Computed values

formula & space group & method & result \\
\hline
Pd-Au compound PdAu$_{3}$ & #139 & PBEsol & ω$_{log}$ 10.4 meV; λ⟨ω²⟩ 18 meV² \\
lanthanum rhenium silicide (LaReSi$_{2}$) & #63 & PBEsol & ω$_{log}$ 13.0 meV; defect-free London length λ$_{L}$ 62 nm; ξ$_{clean}$ 812 nm; λ⟨ω²⟩ 179 meV² \\
calcium rhodium silicide (CaRhSi$_{2}$) & #63 & PBEsol & ω$_{log}$ 11.3 meV; defect-free London length λ$_{L}$ 51 nm; ξ$_{clean}$ 116 nm; relative spread of the superconducting gap Δ$_{k}$ across the Fermi surface 61 %; λ⟨ω²⟩ 272 meV² \\
Hg3In & Pm-3m & PBEsol & ω$_{log}$ 3.7 meV; defect-free London length λ$_{L}$ 35 nm; ξ$_{clean}$ 394 nm; relative spread of the superconducting gap Δ$_{k}$ across the Fermi surface 21 %; λ⟨ω²⟩ 27 meV² \\
protactinium germanide (PaGe) & #225 & PBEsol & ω$_{log}$ 13.5 meV; λ⟨ω²⟩ 35 meV² \\
platinum zinc germanide (Pt$_{4}$Zn$_{5}$Ge$_{3}$) & #111 & r2SCAN & ω$_{log}$ 6.3 meV; clean-limit London penetration depth (r2SCAN) 48 nm; coherence length ξ of the defect-free superconductor calculated with the r2SCAN functional 143 nm; r2SCAN superconducting gap anisotropy on the Fermi surface 32 %; λ$_{ep}$⟨(ħω)²⟩ with the r²SCAN functional 121 meV² \\
platinum monoboride & #164 & PBEsol & ω$_{log}$ 12.3 meV; λ⟨ω²⟩ 117 meV² \\
ThPt3B & P4mm & PBEsol & ω$_{log}$ 14.0 meV; defect-free London length λ$_{L}$ 53 nm; ξ$_{clean}$ 928 nm; λ⟨ω²⟩ 260 meV² \\
gold antimonide (AuSb$_{3}$) & #166 & PBEsol & ω$_{log}$ 9.1 meV; defect-free London length λ$_{L}$ 30 nm; ξ$_{clean}$ 226 nm; relative spread of the superconducting gap Δ$_{k}$ across the Fermi surface 35 %; λ⟨ω²⟩ 91 meV² \\
Zr$_{2}$PI$_{2}$ & #164 & PBEsol & ω$_{log}$ 14.0 meV; λ⟨ω²⟩ 92 meV² \\
lutetium zirconium germanide (LuZrGe) & #139 & PBEsol & ω$_{log}$ 13.7 meV; defect-free London length λ$_{L}$ 72 nm; ξ$_{clean}$ 100 nm; relative spread of the superconducting gap Δ$_{k}$ across the Fermi surface 64 %; λ⟨ω²⟩ 174 meV²; superconducting thermodynamic critical field B$_{c}$ at T = 0 K 35 mT \\
FeB-type thorium monosilicide & - & PBEsol & ω$_{log}$ 15.1 meV; defect-free London length λ$_{L}$ 80 nm; ξ$_{clean}$ 1004 nm; λ⟨ω²⟩ 186 meV² \\